Calculated properties

monoclinic ZrV2Te4 (C2/m, #12) by DFT-HSE06 -> maximum local spin moment 2.378 Bohr magnetons
trigonal Nb10Pb7 (P-31m, #162), -2.4% isotropic strain within the (0001) plane by DFT-r2SCAN -> relative change in the (0001) interplanar spacing 3.514 %
Cu4ZnHgGe2S2Se6 (Cm), -1.5% biaxial strain in the (001) plane by SevenNet-l3i5+D3(BJ) (machine-learned potential) -> cell volume per atom 21.1 Å³/atom
tetragonal WO3 (P-42_1m, #113), [110]–[001] shear strain: +3% by DFT-r2SCAN -> elastic strain energy 2.492 meV per atom, shear component of the stress tensor 1.890 GPa